ωB97X-D3(BJ) run on gas-phase ligand-exchange TS for Rh(C2H5)2Cl + Zn(C2H5)2 → Rh(C2H5)3 + Zn(C2H5)Cl, singlet pathway finished: interatomic distance R(Rh-Cl) of the cleaving bond = 2.37 Å, MBO(Rh–Cl) for the breaking bond = 0.86, interatomic distance R(Zn-C) of the cleaving bond = 2.40 Å, MBO(Zn–C) for the breaking bond = 0.23, length of the forming Rh–C bond = 2.05 Å, BO_Mayer(Rh–C) of the forming bond = 0.85